{"formula": "vacancy-ordered double perovskite Cs2ZrCl6(110) deposited on cubic PbSe(110)", "xc": "r²SCAN+rVV10", "work of separation [J/m2]": 0.156, "minimum distance across the interface d_min [Å]": 3.37, "potential step due to the interface dipole [eV]": -0.126}
{"formula": "cubic InSb(111)A deposited on hexagonal MoTe2(0001)", "xc": "r²SCAN+rVV10", "work of separation [J/m2]": 0.327, "minimum distance across the interface d_min [Å]": 3.55}